| compound | space group | functional | average volume per atom [Å³/atom] |
|---|---|---|---|
| cubic Zn6WO8 | Fm-3m, no. 225 | r2SCAN meta-GGA | 11 |
| orthorhombic BaSrHf2O6 | Pmm2, no. 25 | RPBE | 15 |